Computed values

According to r2SCAN meta-GGA, ScSnIO6 in P312, trigonal (+2.4% biaxial (0001) strain at constant perpendicular cell length) has a strain energy of 14.92 meV/atom and an average in-plane stress (σxx + σyy)/2 (tensile > 0) of 6.700 GPa.

According to DFT (PBEsol), Tl2SCl6 in Fm-3m, cubic (keeping the Cs2SCl6 lattice) has a lowest zone-center optical phonon frequency (negative if imaginary) of -31.76 cm-1, an ε∞ (isotropic average) of 4.150, a long-wavelength refractive index n∞ averaged over polarisation directions of 2.037 and a ne − no of 0.000.